HSE predicts that TiCo2P2 (space group I4/mmm) (using the ZrCo2P2 cell parameters) has a density of states within about 0.2 eV of the Fermi energy of 0.252 states/eV per atom, a spin polarization P close to the Fermi level of -16.03 % and a maximum local spin moment of 0.784 Bohr magnetons.
r²SCAN gives Sb6TeSe3 (space group Pm) (biaxially strained by +3.6% in the (100) plane) a density of states within about 0.2 eV of the Fermi energy of 0.370 states/eV per atom, an elastic strain energy of 13.70 meV per atom and an average of the two in-plane principal stresses (tension taken as positive) of 2.003 GPa.
PBEsol+SOC gives Mn2GeSn (space group P4/mmm) (remark: not the ground state) a density of states within about 0.2 eV of the Fermi energy of 0.959 states/eV per atom, a maximum local spin moment of 1.751 Bohr magnetons and a maximum magnitude of the site-projected orbital moment of 0.025 Bohr magnetons.
When MnRh (tetragonal CuAu (L1_0) type, P4/mmm) is measured, the ordered moment is 2.3 μB (for Mn, 77 K, neutron diffraction). LDA predicts that MnRh (space group Pm-3m) has a density of states within about 0.2 eV of the Fermi energy of 0.773 states/eV per atom, an average Fermi velocity of 4.304 10⁵ m/s, a spin polarization P close to the Fermi level of 68.54 % and a maximum local spin moment of 3.281 Bohr magnetons.